{"formula": "In₃Te", "sg": "Imma", "xc": "r2SCAN+rVV10", "ħω_p [eV]": 4.78, "√⟨v_F²⟩ [×10⁵ m/s]": 8.05, "electrical resistivity times electron MFP [×10⁻¹⁶ Ω m²]": 18.4, "plasma frequency along the direction where it is lowest [eV]": 4.25, "ωp,max [eV]": 5.29, "electrical resistivity times electron mean free path (ρ·λ) for transport along the best axis [×10⁻¹⁶ Ω m²]": 15.0}
{"formula": "Ti6Bi2As", "sg": "P-62m", "xc": "r²SCAN", "ħω_p [eV]": 1.78, "√⟨v_F²⟩ [×10⁵ m/s]": 1.72, "electrical resistivity times electron MFP [×10⁻¹⁶ Ω m²]": 28.3, "plasma frequency along the direction where it is lowest [eV]": 1.50, "ωp,max [eV]": 2.24, "electrical resistivity times electron mean free path (ρ·λ) for transport along the best axis [×10⁻¹⁶ Ω m²]": 17.5}
{"formula": "YAuSi₃", "sg": "P2/m", "xc": "r²SCAN", "ħω_p [eV]": 3.66, "√⟨v_F²⟩ [×10⁵ m/s]": 6.31, "electrical resistivity times electron MFP [×10⁻¹⁶ Ω m²]": 24.9, "plasma frequency along the direction where it is lowest [eV]": 2.18, "ωp,max [eV]": 4.35, "electrical resistivity times electron mean free path (ρ·λ) for transport along the best axis [×10⁻¹⁶ Ω m²]": 17.0}
{"formula": "Mg₄Al₅", "sg": "P6₃/mmc", "xc": "r²SCAN", "ħω_p [eV]": 5.53, "√⟨v_F²⟩ [×10⁵ m/s]": 7.77, "electrical resistivity times electron MFP [×10⁻¹⁶ Ω m²]": 13.2, "plasma frequency along the direction where it is lowest [eV]": 4.51, "ωp,max [eV]": 5.98, "electrical resistivity times electron mean free path (ρ·λ) for transport along the best axis [×10⁻¹⁶ Ω m²]": 11.7}
{"formula": "Sr₂Pd₃Sb₂As", "sg": "Immm", "xc": "r²SCAN", "ħω_p [eV]": 3.36, "√⟨v_F²⟩ [×10⁵ m/s]": 5.83, "electrical resistivity times electron MFP [×10⁻¹⁶ Ω m²]": 28.3, "plasma frequency along the direction where it is lowest [eV]": 3.03, "ωp,max [eV]": 3.65, "electrical resistivity times electron mean free path (ρ·λ) for transport along the best axis [×10⁻¹⁶ Ω m²]": 23.3}
{"formula": "Sc₅Ga₂Bi₂", "sg": "Cmce", "xc": "r²SCAN", "ħω_p [eV]": 1.02, "√⟨v_F²⟩ [×10⁵ m/s]": 1.61, "electrical resistivity times electron MFP [×10⁻¹⁶ Ω m²]": 85.4, "plasma frequency along the direction where it is lowest [eV]": 0.63, "ωp,max [eV]": 1.24, "electrical resistivity times electron mean free path (ρ·λ) for transport along the best axis [×10⁻¹⁶ Ω m²]": 59.3}
{"formula": "Sn₄SbSe₇", "sg": "Cm", "xc": "r2SCAN+rVV10", "ħω_p [eV]": 1.29, "√⟨v_F²⟩ [×10⁵ m/s]": 2.41, "electrical resistivity times electron MFP [×10⁻¹⁶ Ω m²]": 75.7, "plasma frequency along the direction where it is lowest [eV]": 0.76, "ωp,max [eV]": 1.70, "electrical resistivity times electron mean free path (ρ·λ) for transport along the best axis [×10⁻¹⁶ Ω m²]": 46.0}
{"formula": "Y₃Rh₉Sn₃Ge₂", "sg": "P6̄2m", "xc": "r²SCAN", "ħω_p [eV]": 2.40, "√⟨v_F²⟩ [×10⁵ m/s]": 4.21, "electrical resistivity times electron MFP [×10⁻¹⁶ Ω m²]": 38.8, "plasma frequency along the direction where it is lowest [eV]": 1.54, "ωp,max [eV]": 3.55, "electrical resistivity times electron mean free path (ρ·λ) for transport along the best axis [×10⁻¹⁶ Ω m²]": 18.4}